* trigonal Te in P3221, Sb substituting for Te, 3.7% Sb: PBE+D3 calculated gap between filled and empty levels 0.000 eV
* tetragonal CdKSb in #129: DFT-LDA calculated gap between filled and empty levels 0.000 eV
* trigonal AlGa3In2N6 in #156, neutral missing N atom (v_N) (site 3 of 6), 48 atoms per supercell: RPBE calculated gap between filled and empty levels 0.000 eV
* trigonal AlIn2P2Sb in #156: r2SCAN meta-GGA calculated gap between filled and empty levels 0.000 eV
* trigonal Al2NP in #156, Zn atom occupying an Al lattice site (Zn_Al) (3-fold site), 1 out of 18: DFT-LDA calculated gap between filled and empty levels 0.000 eV
* rhombohedral Ge3Si in #160, In atom occupying a Ge lattice site (In_Ge) (next to 4 Ge), 1 out of 21: DFT (PBEsol) calculated gap between filled and empty levels 0.000 eV
* tetragonal SnSi4Ge5 in #119, Al atom occupying a Si lattice site (Al_Si) (site 1 of 2), 12.5% Al-doped: DFT (PBEsol) calculated gap between filled and empty levels 0.000 eV
* In3P2Sb in P2, neutral P vacancy (site 2 of 3), 24-atom cell: DFT-LDA calculated gap between filled and empty levels 0.000 eV
* hexagonal MoSeTe in #187, In atom occupying a Mo lattice site (In_Mo) (next to 6 Te), 1 out of 8: DFT-LDA calculated gap between filled and empty levels 0.000 eV
* rhombohedral chromium silicon telluride (CrSiTe3) in #148, neutral Si interstitial (Si_i), 30 atoms per supercell: rev-vdW-DF2 (remark: doubtful: the moment doesn't fit the electron count, so bands are partly filled on this k-mesh) calculated gap between filled and empty levels 0.000 eV
* monoclinic AlIn7N8 in #8, neutral In interstitial (In_i), 32 atoms per supercell: r2SCAN meta-GGA calculated gap between filled and empty levels 0.000 eV
* trigonal Si3Ge2Sn in #156, Pb atom occupying a Sn lattice site (Pb_Sn) (next to 3 Ge and 1 Si), 25% Pb-doped: optB88-vdW calculated gap between filled and empty levels 0.000 eV
* trigonal Al2Ga4N3P3 in #156, Ge atom occupying a P lattice site (Ge_P) (site 1 of 3), 1 out of 9: DFT-LDA calculated gap between filled and empty levels 0.000 eV
* triclinic Si4Ge3Sn in #1, neutral missing Si atom (v_Si) (next to 3 Si and 1 Sn), 32 atoms per supercell: DFT (PBE) calculated gap between filled and empty levels 0.000 eV
* GeSc2Te4 in I-4m2: DFT-LDA calculated gap between filled and empty levels 0.141 eV
* monoclinic SiGe in #11, S atom occupying a Ge lattice site (S_Ge) (next to 3 Ge and 1 Si), +2% biaxial strain in the (001) plane (cubic {110}), 1 in 16 substituted: DFT (PBEsol) calculated gap between filled and empty levels 0.000 eV